DFT results

## CuNiCo2 (11-20) [No. 156], 7.4 Å slab
DFT (r2SCAN) results
remark: doubtful
spin polarization near E_F: -49.92 %

## Heusler Co2MnSi [No. 225], gold dopant on a manganese site, sublattice concentration 1/8
hybrid DFT (HSE06) results
remark: doubtful: the average over energy may be far from the value at the Fermi level itself, and can even change the other way
spin polarization near E_F: 46.64 %

## PtCo2 [No. 62]
hybrid DFT (HSE06) results
remark: doubtful: the cells may be in different spin or electronic states, so their differences needn't come from the stated change
spin polarization near E_F: -19.40 %
largest on-site spin moment: 2.235 μ_B

## SrSc2FeO6 [R-3], Ru substituting for Fe, 1 in 4
DFT (PBEsol) results
spin polarization near E_F: -46.18 %